Calculated properties

PBEsol run on YPdAg4 in F-43m finished: resistivity ρ at 300 K = 24.9 μΩ·cm
r2SCAN run on TaPd in P4/mmm finished: resistivity ρ at 300 K = 14.2 μΩ·cm
PBEsol run on AgLaSn in P4/nmm finished: resistivity ρ at 300 K = 57.3 μΩ·cm
PBEsol run on BaCu3 in R-3m finished: resistivity ρ at 300 K = 23.2 μΩ·cm
r2SCAN run on Mo2Ru4CuAl in R-3m finished: resistivity ρ at 300 K = 34.3 μΩ·cm
PBEsol run on HfWN in P31m finished: resistivity ρ at 300 K = 34.6 μΩ·cm
r2SCAN run on V2PdN in R3m finished: resistivity ρ at 300 K = 27.9 μΩ·cm
PBEsol run on TaRh7 in Fm-3m finished: resistivity ρ at 300 K = 11.4 μΩ·cm